First-principles data

[PBEsol ΔSCF on r2SCAN+rVV10 geometries] aminated monoclinic HfO2(001), with 3.8 bridging NH2 and 3.8 bridging OH per nm², surface Hf atom (bonded to 5 O and N, and to O of the adsorbate; 1.2 Å below the adsorbate-free surface's top heavy atom) beside reacted H2O (split into OH (on Hf) and H (on N)), coverage 0.95 per nm² (remark: its lab check passed, but had no case like this; the surface is metastable, as it has a lower form; its calibration, in a metal, may not carry over; other products may be lower; less sure for a transition metal in a compound): Hf 4f7/2 BE (vs. E_vac of the adsorbate-free surface, one-point calibration to experiment) = 20.38 eV